At the r2SCAN, calibrated level, Ca2FePdO6 in P2_1/c, monoclinic (element: Fe) shows a ⁵⁷Fe Mössbauer isomer shift δ of 0.11 mm/s. According to r2SCAN, calibrated, Fe3NiAs4 in Pm (element: Fe) has a ⁵⁷Fe Mössbauer isomer shift δ of 0.48 mm/s.